Computed values

At the r2SCAN meta-GGA level, Fe$_{2}$La$_{5}$B$_{6}$ in R-3m, no. 166 shows a magnetization M of 0.0 μ_B/atom.
According to r²SCAN+U, Ni$_{2}$Sr$_{6}$O$_{9}$ in I4/m, no. 87 has a crystal density of 5.03 g cm⁻³ and an E$_{hull}$ (compound itself excluded from the hull) of 80 meV atom⁻¹.
At the r²SCAN+U level, VMnBa$_{2}$O$_{6}$ in I4/mmm, no. 139 shows a crystal density of 6.26 g cm⁻³ and an E$_{hull}$ (compound itself excluded from the hull) of 129 meV atom⁻¹.
According to DFT (PBE), Nb$_{7}$S$_{12}$ in Pm, no. 6 has a magnetization M of 0.0 μ_B/atom.
At the r²SCAN+rVV10 level, BaMgI4 in Pnma shows a V/N of 45 Å3/atom.
According to r2SCAN meta-GGA, RbNa₂ScF₆ in P6₃ has a V/N of 16 Å3/atom.
According to r2SCAN meta-GGA, MnTh$_{3}$Sb$_{4}$N$_{2}$ in P4/nmm, no. 129 has an E$_{f}$ of -1.2 eV per atom.
At the r2SCAN meta-GGA level, Mn$_{2}$ZrC$_{2}$ in P-3m1, no. 164 shows an E$_{f}$ of -0.4 eV per atom.